Computed values

Q: What does LDA on r2SCAN+rVV10 geometries give for a free-standing (100) film of 6 cation layers cut from polar orthorhombic (Pca21) Hf0.5Zr0.5O2 (polar axis c, Hf and Zr in alternate planes, 1×2 cell, bare, doped with 2 N for O and 1 O vacancy per 51 Å² cell, dopants in the second cation layer at the face with the lower vacuum level before doping) (remark: the same calculation in r2SCAN+rVV10 missed its lab check; the doped film is only metastable with the dopants in the middle)?
A: The E_seg relative to the film center (negative favors segregation) is -0.218 eV per N.